HISS + transition-state theory with r2SCAN prefactors gives low-density amorphous InGaZnO4 (mass density 4.75 g/cm³) containing an H_i defect (structure 3, 168 atoms per cell) (remark: a learned potential made the glass; the activation energy is too high, to judge by measurements) a log10(D [cm²/s]) (q = +1, T = 100 °C) of -24.8, a log10(D [cm²/s]) (q = +1, T = 200 °C) of -19.9, a log10(D [cm²/s]) (q = +1, T = 300 °C) of -16.7 and a log10(D [cm²/s]) (q = +1, T = 400 °C) of -14.5.